According to rev-vdW-DF2, the reaction Ni(dmap)2* → Ni(dmap)* + dmap* on Ni/Si-terminated NiSi(111) precovered with 7.8 Ni per nm² (1.54 nm² cell, dmap: 1-dimethylamino-2-propoxide) (remark: the barrier may be too high, as the path starts above the reactants' lowest state; DFT didn't follow the whole path) has a length of the breaking Ni-O bond in the transition state of 1.97 Å, an absolute value of the transition-state imaginary frequency, frozen slab of 53 cm⁻¹, a net Bader charge of the adsorbate at the transition state of -0.66 e and a ΔE_ZPE‡ for the forward reaction of -0.04 eV.